1. isolated Ru adatom on a pseudomorphic Al monolayer on Cu(111): RPBE (remark: the same calculation in r2SCAN+rVV10 missed its lab check on metal adatoms; the adatom is metastable, as it's lower once it enters or rearranges the surface; the adatom is partly embedded, or the surface buckles under it; the added element's arrangement is assumed) atomic adsorption energy with respect to the isolated atom (negative means binding) -5.110 eV
2. single iridium atom on the (100) face of tantalum: r²SCAN+rVV10 (remark: this method missed its lab check on metal adatoms) atomic adsorption energy with respect to the isolated atom (negative means binding) -9.084 eV
3. isolated Mo adatom on a pseudomorphic Pt monolayer on W(110): r²SCAN+rVV10 (remark: this method missed its lab check on metal adatoms; functionals disagree on its spin; the added element's arrangement is assumed) atomic adsorption energy with respect to the isolated atom (negative means binding) -3.335 eV
4. one Au adatom on H-terminated Ru(0001) with H in every fcc hollow: RPBE (remark: the same calculation in r2SCAN+rVV10 missed its lab check on metal adatoms) atomic adsorption energy with respect to the isolated atom (negative means binding) -1.425 eV
5. adsorbed Mo monomer on a pseudomorphic Rh double layer on Ir(111): r²SCAN+rVV10 (remark: this method missed its lab check on metal adatoms; the program warned about an electronic state; the slab's magnetism may be an artefact; the added element's arrangement is assumed) atomic adsorption energy with respect to the isolated atom (negative means binding) -4.965 eV
6. a single Ir adatom on Rh(100): PBEsol (remark: the same calculation in r2SCAN+rVV10 missed its lab check on metal adatoms; functionals disagree on its spin) atomic adsorption energy with respect to the isolated atom (negative means binding) -6.849 eV
7. single Ru adatom on Mo(110) with Zr in a quarter of its top layer: PBEsol (remark: the same calculation in r2SCAN+rVV10 missed its lab check on metal adatoms; the added element's arrangement is assumed) atomic adsorption energy with respect to the isolated atom (negative means binding) -7.290 eV
8. a single W adatom on bare Si(100), with buckled dimers (p(2×2)): HSE06+D3(BJ)//r²SCAN+rVV10 (remark: the same calculation in r2SCAN+rVV10 missed its lab check on metal adatoms; it lies within the top layers, so is no ordinary adatom; D3's coefficients switch near this geometry) atomic adsorption energy with respect to the isolated atom (negative means binding) -5.561 eV